When orthorhombic TlBaAsO4 (P2_12_12_1) is calculated with HSEsol, the atomic volume is 17.0 Å^3/atom.
We ran r²SCAN+rVV10 on orthorhombic RbS (Immm) and found that its bulk modulus B_0 is 17 GPa.
Measurements on ThOS (P4/nmm) find a density of 8.78 g/cm³ (PbFCl type, X-ray density). When tetragonal ThOS (P4/nmm) is calculated with r²SCAN+rVV10, the density ρ is 8.76 g/cm^3, the energy relative to the most stable decomposition products is -120 meV/atom and the E_coh is 7.50 eV/atom.
We ran r2SCAN meta-GGA on RbSiF5 (Pna21) and found that its calculated VBM–CBM gap is 8.25 eV.
When tetragonal NaCuGa2Te4 (I-4) is calculated with HSEsol, the atomic volume is 29.8 Å^3/atom.
We ran r2SCAN meta-GGA on LiBiO3 (Pnna) and found that its magnetic moment per atom is 0.00 μ_B/atom.
We ran r2SCAN meta-GGA on hexagonal BaPdP (P6_3/mmc) and found that its density ρ is 6.23 g/cm^3, its energy relative to the most stable decomposition products is 33 meV/atom, its E_coh is 4.25 eV/atom and its total DOS at the Fermi energy is 0.50 per eV per atom.
We ran a learned potential, which relaxed it where DFT didn't on tetragonal CrAsO5 (P4/n) and found that its relaxed volume (MLIP only) is 11.92 Å^3/atom, its MLIP formation energy of the MLIP-relaxed structure is -1.542 eV/atom and its ML-potential energy above competing phases at the potential's own optimised structure is 34 meV/atom.
When YO(OH) (P21/m) is calculated with PBE0, the formation energy per atom is -2.77 eV/atom.
We ran r²SCAN+rVV10 on triclinic Cs2PbO2 (P-1) and found that its density ρ is 6.04 g/cm^3, its energy relative to the most stable decomposition products is -15 meV/atom and its E_coh is 3.48 eV/atom.
We ran r²SCAN+rVV10 on tetragonal MgAl2SnAs4 (I-4) and found that its formation energy per atom is -0.49 eV/atom.
When tetragonal Sr3SnSe4 (P4/mmm) is calculated with r²SCAN+rVV10, the magnetic moment per atom is 0.00 μ_B/atom.
When cubic ThOsO4F4 (F-43m) is calculated with DD-r²SCANH with spin-orbit coupling, the energy by which the lowest direct gap exceeds the band gap with the DD-r2SCANH functional is 0.00 eV.
When orthorhombic RbCoF4 (Cmcm) is calculated with r²SCAN+U, the maximum local magnetic moment is 3.06 μB, the magnetic polarization J is 0.00 T and the energy gain of the FM state over the most stable alternative spin configuration is -123 meV per magnetic atom.
As measured, GeS (Pnma) has a cohesive energy of 715 kJ/mol (heats of formation). As measured, GeS (amorphous) has a density of 3.31 g/cm³ (red-brown form, specific gravity). We ran r²SCAN+rVV10 on rhombohedral GeS (R3m) and found that its density ρ is 4.23 g/cm^3, its energy relative to the most stable decomposition products is 97 meV/atom and its E_coh is 3.77 eV/atom.
We ran DFT (PBE) on RhIrSi (Pnma) and found that its density ρ is 13.12 g/cm^3, its energy relative to the most stable decomposition products is 21 meV/atom, its E_coh is 6.48 eV/atom and its total DOS at the Fermi energy is 0.62 per eV per atom.